compound & symmetry & system & method & remark & result \\
\hline
CH$_2$CH$_2$OH* → CH$_2$CHOH* + H* on Mo(110) & - & - & RPBE//rev-vdW-DF2 & not checked against measurements & reaction energy relative to isolated adsorbed species, without coadsorbate interactions -0.42 eV \\
C$_2$H$_2$ adsorbed on Rh(111) with an B precoverage of 23.8 nm⁻² & - & periodic surface cell of 1.01 square nanometres & optB88-vdW//rev-vdW-DF2 & the same calculation in rev-vdW-DF2 missed its lab check on clean surfaces; the surface itself rearranges; the layer rearranges into a lower form than its reference; the layer has a lower arrangement that the search missed & adsorbate binding energy (negative = attractive) -3.48 eV; shift in adsorption energy vs. the clean surface (positive if weaker) -0.77 eV \\
monoclinic ZrO2 & P21/c & N on O's site, charge +2, spin 1/2, on the O site with 3 Zr at a mean 2.09 Å, about C1 symmetry, nucleus: Zr with 7 O at 2.03 to 2.29 Å, 3.12 Å from the atom with the most spin & r2SCAN on HSE06 geometries & the isotropic part lacks core polarization; in a test radical the isotropic part was over 25% off the all-electron value & ⁹¹Zr dipolar hyperfine term T (A∥ = a$_{iso}$ + 2T) -2.98 MHz \\
diamond cubic Si & Fd-3m & As on Si's site next to interstitial Cl, in its lowest form at each charge & HSE06 & the pair may not be bound; it may have changed its form & E$_v$-referenced +2/0 charge-state transition energy at -2% biaxial strain in the (001) plane, most favourable orientation 0.318 eV \\